Simulation summary

According to r²SCAN ΔSCF on r²SCAN+rVV10 geometries, a surface Al atom (bonded to 3 N, and to O of the adsorbate; 1.8 Å below the adsorbate-free surface's top heavy atom) beside reacted acetic acid (split into C2H3O2 (on Al) and H (on O)) on AlN(0001) with OH (θ = 3/4) and H2O (θ = 1/4) coadsorbed on separate top-layer Al atoms (θ = 1.00 nm⁻²) (remark: its lab check passed, but had no case like this; the slab has an unscreened polarization field; the surface is metastable, as it has a lower form; other products may be lower) has a final-state relaxation term in BE(Al 2p3/2) − BE(substrate Al 2p3/2) of 0.20 eV.